Computed values

DFT-PBEsol gives a substitutional S impurity at the O site (SO) (next to 4 Nd) in pyrochlore Sn2Nd2O7 (1/28 substitution) (remark: doubtful: the run may have ended in a false, metastable or unconverged electronic or spin state) a substitution energy of 5.4 eV.
r2SCAN+SOC predicts that the (10-10) trigonal Pt2RhMg3 surface (P-3m1, no. 164) (d_slab = 7.6 Å) has a work function of 4.0 eV.
DFT-HSE06 predicts that the (001) monoclinic Al4CuPt surface (C2/m, no. 12) (d_slab = 21.1 Å) (remark: doubtful: it includes the strain energy of another functional's geometry) has a surface energy of 1.9 J/m².
r2SCAN+SOC gives a neutral vacant Ba site (VBa) in rhombohedral ZrBaP2 (R-3m, no. 166) (28-atom supercell) a density of states within about 0.4 eV of the Fermi level of 0.335 states/eV per atom.